Q: What does r2SCAN ΔSCF on HSE06 geometries give for a Si atom (bonded to 3 Si at 2.37 to 2.45 Å; 3.2 Å from the defect's centre; 0.8 Å into the Si from the interface) at an O vacancy with added F (charge -1; 2.1 Å into the amorphous Si4O5N2 from the interface) in a stack of Si4O5N2/Si(001) (remark: atoms' shifts narrowly missed their lab check; one small model of the interface; the frozen core made Si's shifts 12% too large in test molecules)?
A: The Si 2p core-level shift relative to the same atom in the defect-free structure is -2.35 eV.

Q: What does r²SCAN give for an O vacancy with added N near the interface of monoclinic HfO2(001) on amorphous SiO2 (distance to interface 2 = 0.8 Å, in m-HfO2) (remark: one site in one model; a lower state of another sort isn't counted; not checked against measurements)?
A: The passivation reaction energy (negative if exothermic) exchanging atoms with N2 molecules (Fermi level at mid-gap of monoclinic HfO2) is 0.10 eV and the passivation reaction energy (negative if exothermic) from NH3, releasing 3/2 H2 (Fermi level at mid-gap of monoclinic HfO2) is 1.09 eV.

Task: estimate the RPBE result for a single Fe adatom at an A step (with a square microfacet) of Ag(111).
Answer: energy change on moving from the terrace to the foot of the step -0.511 eV

Task: estimate the r²SCAN result for an O atom (bonded to 1 In, 1 Ga and 2 Zn; 3.07 Å from the defect) at an O vacancy (charge 0; the missing O was bonded to 2 Ga and 1 Zn; nearest metals Ga at 1.6 Å, Ga at 1.7 Å, Zn at 2.7 Å, Ga at 3.4 Å and Zn at 3.5 Å) in a-InGaZnO (In:Ga:Zn = 2:3:1) (remark: not checked against measurements; a learned potential made the glass; with the core hole its sign may differ).
Answer: initial-state O 1s core-level binding energy shift relative to the O average in the defect-free film 0.63 eV and defect-induced initial-state shift in the O 1s binding energy of the same atom 0.11 eV

Q: What does transition-state theory with Eckart tunneling on ωB97M-V//ωB97X-D3(BJ) give for the gas-phase proton-transfer reaction HfI4 + CH3SH → Hf(CH3S)I3 + HI (remark: this method missed its lab check on rates)?
A: The log₁₀ reaction probability per collision (100 °C, high-pressure limit) is -13.8, the log₁₀ reaction probability per collision (200 °C, high-pressure limit) is -11.8, the log₁₀ reaction probability per collision (300 °C, high-pressure limit) is -10.5 and the log₁₀ reaction probability per collision (400 °C, high-pressure limit) is -9.6.

Task: estimate the rev-vdW-DF2 result for the reaction Al(CH3CH(CH2)CH3)(dmap)* → Al(CH3CH(CH2)CH3)* + dmap* on Al-terminated NiAl(100) (dmap: 1-dimethylamino-2-propoxide) (remark: this method missed its lab check; DFT didn't follow the whole path).
Answer: activation barrier relative to the adsorbed reactant 0.77 eV

Q: What does DD-PBE0 on HSE06 geometries give for vanadium (V, which isn't a vacancy) on Si's site next to a vacancy of C in 4H-SiC (P63mc) (4H polytype, charge +1, spin 1, on the hexagonal site of C and the hexagonal site of Si, about C3v symmetry, nucleus: Si with 4 C at 1.86 to 1.90 Å, 3.09 Å from the atom with the most spin, mean of 6 alike) (remark: the isotropic part lacks core polarization)?
A: The ²⁹Si isotropic hyperfine coupling constant is -12.6 MHz and the axial spin-dipolar term b of the ²⁹Si A-tensor (A∥ = a_iso + 2b) is -0.63 MHz.

Task: estimate the LAK on r2SCAN geometries result for an O atom (bonded to 3 In and 1 Zn; 3.36 Å from the defect) at interstitial H (charge -1; as H on metal; nearest metals In at 1.8 Å, In at 1.9 Å, Zn at 2.7 Å, Zn at 3.0 Å and In at 3.2 Å) in amorphous In-Ga-Zn oxide (In:Ga:Zn = 2:1:1) (remark: such values missed their lab check; a learned potential made the glass; usually not the lowest form at this charge).
Answer: ¹⁷O QCC (C_Q) -3.42 MHz

Q: What does RPBE//rev-vdW-DF2 give for the SiH2I2* → SiHI2* + H* elementary reaction on Si-terminated PtSi ((011) facet, axes b < a < c) with an F precoverage of 5.1 per nm² (supercell area of 1.58 nm²) (remark: it binds differently on the clean surface)?
A: The E_TS(covered) − E_TS(clean), both relative to the gas phase is 0.51 eV.

Task: estimate the optB86b-vdW on r2SCAN geometries result for a Pt atom occupying a Nb lattice site (Pt_Nb) in niobium disilicide (P6222) (chemical potentials bounded by the elemental phases or spontaneous vacancy formation, competing compounds not considered) (remark: not checked against measurements).
Answer: Pt impurity formation energy in the Nb-rich limit, referenced to bulk Pt 1.70 eV and Pt impurity formation energy in the Si-rich limit, referenced to bulk Pt 0.10 eV

Task: estimate the non-spin-polarized r2SCAN+rVV10//rev-vdW-DF2 in VASP result for the reaction Al(N(CH3)2)2* → Al(N(CH3)2)* + N(CH3)2* on η2-CuAl(001) (remark: the same calculation in rev-vdW-DF2 missed its lab check; these minima needn't be the lowest).
Answer: forward energy barrier measured from the nearest reactant-side minimum along the reaction path 1.435 eV and transition-state energy relative to the local minimum just after it on the reaction path 0.098 eV

Q: What does harmonic transition-state theory on RPBE//rev-vdW-DF2 give for the splitting of surface-bound HI into hydrogen and iodine adatoms on the (0001) face of ruthenium already carrying 2.9 CH2CHCH2 per square nanometer (supercell area of 1.02 nm²)?
A: The base-10 logarithm of the per-site reverse rate constant in s⁻¹ at 300 °C and unit coverages is -6.2.

Q: What does HSE give for a Sc atom occupying a Hf lattice site (Sc_Hf) in ordered Hf0.5Zr0.5O2 (Pc) (net magnetization 1 μB (q = 0), 0 μB (q = -1)) (remark: the same atoms are lower as another defect)?
A: The configuration coordinate displacement ΔQ for the 0/-1 transition is 2.73 amu^½ Å and the largest atomic displacement between the 0 and -1 charge states is 0.16 Å.

Task: estimate the transition-state theory on r2SCAN+rVV10 result for a single Zn adatom on Rh(100) (remark: this method missed its lab check on barriers; the program warned about an electronic state).
Answer: adatom hop rate per path along the easy diffusion direction at 25 °C 28 s⁻¹, adatom hop rate per path along the easy diffusion direction at 100 °C 4900 s⁻¹, adatom hop rate per path along the easy diffusion direction at 250 °C 1.8e+06 s⁻¹ and adatom hop rate per path along the easy diffusion direction at 400 °C 4.6e+07 s⁻¹

Q: What does GGA-PBEsol give for GaSb (F-43m) (in tension along [211], other stresses relaxed) (remark: not checked against measurements)?
A: The engineering strain at the peak of the tensile stress–strain curve is 20 %.

Task: estimate the ωB97X-D3(BJ) result for the protolysis transition state (NbI5 + CH3CH(CH3)OH → Nb(CH3CH(CH3)O)I4 + HI, gas phase) (via the spin-singlet route).
Answer: breaking Nb–I bond length 3.06 Å, bond order (Mayer) of the Nb–I bond undergoing cleavage 0.60, breaking H–O bond length 1.41 Å, bond order (Mayer) of the H–O bond undergoing cleavage 0.19, length of the forming Nb–O bond 1.95 Å and Mayer bond order (MBO) of the Nb–O bond being formed 0.79

Q: What does HSE06-D3(BJ)//r2SCAN+rVV10 give for the reaction Ba* + 2 F* + 2 CO(g) → Ba vacancy + BaF2(CO)2(g) at a top Ba atom (originally bonded to 7 F) on (111) BaF2 surface (1.48 nm² supercell) (remark: not checked against measurements)?
A: The overall reaction energy, normalized per atom removed is 5.44 eV.

Q: What does PBEsol ΔSCF on r2SCAN geometries give for the Ca-Be pair (Ca_Ga–Be_i) in gallium mononitride (charge +1, atom: Be with 3 N at 1.59 to 1.67 Å and 5 Ga at 2.21 to 2.53 Å, part of the defect) (remark: such values missed their lab check, which had only other elements)?
A: The ΔE_B(Be 1s) relative to Be_Ga (q = -1) is 1.81 eV.

Q: What does r²SCAN give for an O atom (bonded to 3 Ga; 3.02 Å from the defect) at interstitial H (charge -1; as H on metal; nearest metals Ga at 1.6 Å, Ga at 1.8 Å, Ga at 3.3 Å, Ga at 3.3 Å and Ga at 3.4 Å) in a-Ga2O3 (remark: such values missed their lab check; a learned potential made the glass; usually not the lowest form at this charge)?
A: The ¹⁷O QCC (C_Q) is 5.63 MHz and the quadrupolar asymmetry parameter η_Q is 0.29.

Q: What does transition-state theory on r2SCAN+rVV10 give for the etch step (*Ge)2GeI2 → the surface without it + GeI2(g) (GeI2 leaving; once the site has reacted with 1 HI) on Ge(111), with one H on each top Ge atom (1.25 nm² cell) (remark: this method missed its lab check on barriers; the products lie above the transition state; the saddle may be that of another motion)?
A: The log10 of the rate constant for crossing the barrier (in s⁻¹) at 25 °C is -10.9, the log10 of the rate constant for crossing the barrier (in s⁻¹) at 250 °C is -0.2 and the log10 of the rate constant for crossing the barrier (in s⁻¹) at 600 °C is 5.5.

Q: What does RPBE//r2SCAN+rVV10 give for the ligand transfer F* + BI3 → I* + BFI2, which hands I to a top Zn atom (originally bonded to 4 F and 1 O) on fluorinated wurtzite ZnO(10-10), with 11.9 F per nm² (1.34 nm² cell) (remark: r2SCAN+rVV10 missed its lab check on barriers; a higher saddle may lie on the way; the product has a lower form; the surface is metastable, as it has a lower form)?
A: The E_a,overall (largest rise from any state to a later one, incl. desorption) is 0.44 eV.

Q: What does r2SCAN+rVV10 give for the band of the Ir-C stretch of CH2 bonded to C and Ir (one mode per cell) at the reacting site before the step Et* + H* → C2H6 (earlier: C2H6 dissociates at a bond to H) on bare Ir(111) (1.0 nm² cell) (remark: not checked against measurements)?
A: The IR intensity per cell with the field normal to the surface is 0.5 km/mol.

Task: estimate the LAK on r2SCAN geometries result for the monoclinic β polymorph of Ga2O3 (C2/m) with O-site I doping (site fraction 5.56%, dopant density 3.2×10²¹/cm³) (neutral-dopant supercell, site adjacent to 3 Ga atoms (1 on tetrahedral sites), cell held at the pristine r2SCAN lattice, spin-orbit coupling omitted) (remark: not checked against measurements).
Answer: electron–dopant scattering potential (rms matrix element × cell volume) for states 0.87 Å⁻¹ apart and 1.74 eV from the band edge 72 eV Å³

Q: What does DD-r2SCAN + one-dimensional multiphonon theory with HSE06 coupling give for an O antisite on the N site (O_N) in sinoite (disilicon dinitride oxide) (total magnetic moment 0 μB for q = -1 and 1 μB for q = -2, metastable configuration at q = -2) (remark: one charge is never the lowest (negative U); the carrier changes its orbital on the way; other routes probably dominate; such values missed their lab check badly, and real capture can be far faster)?
A: The electron capture cross section by direct multiphonon emission at 300 K for the defect in charge state -1 is 3.5e-23 cm².

Q: What does HSE06 on r2SCAN geometries give for a Zn atom (bonded to 4 O; 3.65 Å from the defect) at an O vacancy (charge +2; the missing O was bonded to 1 Ga and 2 Zn; nearest metals Ga at 1.9 Å, Zn at 2.6 Å, Zn at 3.0 Å, Ga at 3.0 Å and Zn at 3.6 Å) in amorphous Ga-Zn mixed oxide with a molar Ga-to-Zn ratio of 1:2 (remark: such values missed their lab check; a learned potential made the glass)?
A: The zinc-67 quadrupolar coupling C_Q is -18.3 MHz.

Q: What does transition-state theory on rev-vdW-DF2 with r2SCAN+rVV10's prefactor give for an isolated Sn adatom on single-layer MoSe2 (remark: the same calculation in r2SCAN+rVV10 missed its lab check on barriers; only a scale, as the barrier is under 3 kT)?
A: The adatom hop rate per path along the easy diffusion direction at 400 °C is 1.7e+10 s⁻¹.

Q: What does RPBE//rev-vdW-DF2 give for the reaction Rh(CH2CHCH2)(CO)2* → Rh(CH2CHCH2)(CO)* + CO* on Si-terminated MnP-type RhSi(011) (axes b < a < c) precovered with 7.6 CH3 per nm² (1.58 nm² cell) (remark: the barrier may be far too high, as the path may not begin at the reactant's lowest pose; the layer rearranges into a higher form than its reference, and a lower one may exist; the search may have missed a lower arrangement of the layer; the clean surface's value is doubtful)?
A: The E_TS(covered) − E_TS(clean), both relative to the gas phase is 3.94 eV.

Task: estimate the r²SCAN result for Si-doped polar orthorhombic Hf0.25Zr0.75O2 (Pca2₁) with Si on 3.12% of cation sites (stress-free, one Zr24Hf7SiO64 SQS, homogeneous ferroelectric reversal along the tetragonal-mediated path) (remark: not checked against measurements).
Answer: ferroelectric switching barrier 12.5 meV per formula unit, energy of the polarization-reversed state with respect to the starting state, for a fixed dopant arrangement -0.6 meV per formula unit and switched charge density along c divided by two (P_s) 45.4 μC/cm2

Task: estimate the ωB97X-D3(BJ) result for gaseous Cr(CO)4(PF3)⁻ (doublet, anion of: tetracarbonyl(trifluorophosphine)chromium).
Answer: Hirshfeld atomic charge of Cr 0.08 e, Hirshfeld charge on each CO ligand -0.22 e, Hirshfeld charge of the trifluorophosphine ligand -0.24 e, Hirshfeld spin population on the Cr atom 0.41, Hirshfeld spin population on each CO ligand 0.15 and Hirshfeld spin population on the trifluorophosphine ligand -0.01

Q: What does LAK on r2SCAN geometries give for an In atom (bonded to 5 O; 3.64 Å from the defect) at an O vacancy holding two H (charge 0; as two H on metals; the missing O was bonded to 4 Zn; nearest metals Zn at 1.7 Å, Zn at 2.0 Å, Zn at 2.5 Å, Zn at 3.1 Å and Zn at 3.4 Å) in amorphous In-Zn oxide (In:Zn = 1:3) (remark: such values missed their lab check, which had only other elements; a learned potential made the glass; includes a lasting rearrangement of the glass)?
A: The quadrupole coupling constant C_Q of ¹¹⁵In is -114 MHz.

Q: What does HISS give for an O vacancy near the interface of SiO2 on relaxed Si0.75Ge0.25(001) (3.1 Å into the amorphous SiO2 from interface 1, at a site bonded to 2 Si, Fermi level at the VBM of Si0.75Ge0.25, against O2 molecules) (remark: one site in one model; not checked against measurements)?
A: The ΔE_f, charge state +1 is 8.36 eV and the ΔE_f, charge state 0 is 6.03 eV.

Task: estimate the RPBE result for grain boundary diffusion of Cl along the Σ3(112)[1-10] symmetric tilt boundary of fcc Cu (remark: the same calculation in r2SCAN missed its lab check; may depend on the cell's width).
Answer: Cl–V pair migration energy along [1-10] (Cu sites) 0.70 eV